Calculated properties

Compound & Space group & Functional & Remark & MAE (positive for easy axis) [meV atom⁻¹] & Ku [MJ/m³] \\
\hline
FeIr4ZnGa2 intermetallic & P4/mmm, #123 & DFT (PBEsol) & doubtful & -0.162 & -1.929 \\